{"formula": "Zn2CdMgTe4", "sg": "P3m1, No. 156", "case": "(11-20) slab, 11.0 Å thick", "xc": "HSE06", "valence band maximum below the vacuum level [eV]": 5.95}